Computed values

We ran LAK on r2SCAN geometries on an O atom (bonded to 3 In and 1 Zn; 3.49 Å from the defect) at interstitial H (charge -1; as H on metal; nearest metals Zn at 1.7 Å, In at 1.8 Å, Zn at 3.0 Å, In at 3.2 Å and In at 3.3 Å) in amorphous indium zinc oxide with an atomic In:Zn ratio of 2:1 (remark: such values missed their lab check; a learned potential made the glass; usually not the lowest form at this charge) and found that its quadrupole coupling C_Q of ¹⁷O is -1.78 MHz. We ran HSE06-D3(BJ)//r2SCAN+rVV10 on the reaction Sn* + 4 F* + 4 SiCl4(g) → Sn vacancy + SnCl4(g) + 4 SiFCl3(g) at a top Sn atom (originally bonded to 5 O and 1 F) on fluorinated (110) surface of rutile SnO2 bearing 9.3 F atoms per nm² (in-plane supercell area: 1.29 nm2) (remark: r2SCAN+rVV10 missed its lab check on which materials etch; sensitive to the slab's thickness; the last uptake includes an O atom's return to its site) and found that its overall reaction energy per atom removed is 2.16 eV. We ran LC-ωPBE-D3(BJ)/SMD//B3LYP-D4 on Si–O bond cleavage in Si(OSiH3)2F-OSiH3 (SiO2 cluster model) by HF with acetic acid in aqueous solution (3 additional explicit water molecules, 1 M preassociated etchant, associative pathway) (remark: this method missed its lab check; in ωB97M-V/SMD it lies below a neighboring minimum, so is no barrier from that side) and found that its Gibbs energy of the second transition state relative to the separated reactants (H transfer, 25 °C) is 36.3 kJ/mol and its Gibbs energy of the third transition state relative to the separated reactants (Si-O breaks, 25 °C) is 46.2 kJ/mol. When a 4-atom Pt cluster on bare TiN(100) (lowest form found, unreacted with the surface) is calculated with PBEsol (remark: the same calculation in r2SCAN+rVV10 missed its lab check; a larger cell may hold a lower, longer shape; the program warned about an electronic state), the binding energy per atom against free atoms (positive if bound) is 5.28 eV. We ran r2SCAN+rVV10 on a free-standing (111) film of 5 cation layers cut from monoclinic (P21/c) Hf0.5Zr0.5O2 (Hf and Zr in alternate planes, at -3% biaxial strain, bare) (remark: the same calculation in HSE06 missed its lab check; the k-mesh can miss a band edge) and found that its ionisation energy (from the bulk band edge, face with the higher vacuum level) is 7.60 eV and its ionisation energy (from the bulk band edge, face with the lower vacuum level) is 7.56 eV. When I adlayer on the Al-terminated RuAl(100) surface (periodic surface cell of 1.07 square nanometres) is calculated with r2SCAN+rVV10//rev-vdW-DF2 (remark: not checked against measurements), the mean formation energy per adsorbate (0.9 per nm², against I2(g)) is -2.06 eV, the mean formation energy per adsorbate (1.9 per nm², against I2(g)) is -2.03 eV, the mean formation energy per adsorbate (2.8 per nm², against I2(g)) is -2.02 eV, the mean formation energy per adsorbate (3.7 per nm², against I2(g)) is -2.00 eV, the mean formation energy per adsorbate (4.7 per nm², against I2(g)) is -1.95 eV and the mean formation energy per adsorbate (5.6 per nm², against I2(g)) is -1.89 eV. We ran RPBE on rescaled r2SCAN geometries on an unsupported 0.62-nm-thick nanosheet with (100) faces, made of gold [Fm-3m] (thickness of 3 atomic planes) (remark: this method missed its lab check on elements' work functions) and found that its work function is 4.95 eV. We ran r²SCAN on WSi2 [I4/mmm] (C11b structure, under a constant hydrostatic tension of 2 GPa, in tension along [100], other stresses relaxed, stress and strain counted from the hydrostatic state) and found that its transverse strain (perpendicular to the load and to [010], at 1% tensile strain) is -0.1 %, its transverse strain (perpendicular to the load and to [010], at 2.5% tensile strain) is -0.3 %, its transverse strain (perpendicular to the load and to [010], at 5% tensile strain) is -0.6 %, its transverse strain (perpendicular to the load and to [010], at 7.5% tensile strain) is -0.9 %, its transverse strain (perpendicular to the load and to [010], at 10% tensile strain) is -1.0 % and its transverse strain (perpendicular to the load and to [010], at 12.5% tensile strain) is -1.2 %. We ran ωB97X-D3(BJ) on gaseous MoCl4(OMe)⁺ (singlet, cation of: tetrachloro(methoxo)molybdenum) and found that its zero-point energy is 1.329 eV. We ran HSE06+rVV10 on r2SCAN+rVV10 geometries on GaS monolayer, free-standing, with one top-side S point vacancy and one Co atom (remark: not checked against measurements; a trap on the path costs more to leave; from below, a trap on the path costs more to leave; leaving the opening costs more) and found that its barrier to pass through the sheet from where it lands (from above) is 1.45 eV and its barrier to pass through the sheet from where it lands (from below) is 0.76 eV. When an In atom (bonded to 4 O; to 5 O without the defect; 2.32 Å from the defect) at an O vacancy (charge 0; the missing O was bonded to 1 In, 1 Ga and 1 Zn; nearest metals Ga at 1.6 Å, Zn at 1.7 Å, In at 2.3 Å, In at 3.0 Å and Zn at 3.1 Å) in In-Ga-Zn oxide (amorphous, 4:2:3 metal atomic ratio) is calculated with LAK on r2SCAN geometries (remark: such values missed their lab check, which had only other elements; a learned potential made the glass), the quadrupole coupling C_Q of ¹¹⁵In is 210 MHz. When SF6 on unpassivated InP(110) (molecularly adsorbed at 0.68 per nm²) is calculated with r2SCAN+rVV10 (remark: at best metastable, as a reacted form is lower in r2SCAN+rVV10), the net Bader charge on the adsorbate is -0.05 e and the vacuum level shift on adsorption is -0.16 eV. When the gas-phase DEA pathway from La(SH)2 to the fragment anion SH⁻ and its neutral counterpart La(SH) is calculated with PBE0-D3(BJ)//ωB97X-D3(BJ) (remark: not checked against measurements), the thermochemical threshold energy at 0 K is 1.60 eV. When gaseous InMe2(SMe) is calculated with PBE0-D3(BJ), the dipole moment is 2.19 D, the HOMO energy is -6.49 eV, the calculated HOMO-LUMO gap is 5.56 eV, the zero-point energy is 287.5 kJ/mol, the standard entropy at 298 K is 427 J/(mol K) and the harmonic wavenumber of the strongest infrared band is 741 cm-1. When a single Ru adatom on Mo(110) with Pb in a quarter of its top layer is calculated with transition-state theory on PBEsol with r2SCAN+rVV10's prefactor (remark: not checked against measurements; the adatom is metastable, as it's lower once it enters or rearranges the surface; the added element's arrangement is assumed; the prefactor is assumed, and may be tenfold off), the rate per path of exchange with a surface atom (25 °C) is 170 s⁻¹, the rate per path of exchange with a surface atom (100 °C) is 16000 s⁻¹, the rate per path of exchange with a surface atom (250 °C) is 2.9e+06 s⁻¹ and the rate per path of exchange with a surface atom (400 °C) is 5.2e+07 s⁻¹. When the gas-phase dissociative ionization e⁻ + Y(tBu)Cl2 → YCl2 + tBu⁺ + 2 e⁻ is calculated with B2GP-PLYP-D3(BJ)//ωB97X-D3(BJ) (remark: not checked against measurements), the thermochemical threshold energy at 0 K is 9.19 eV.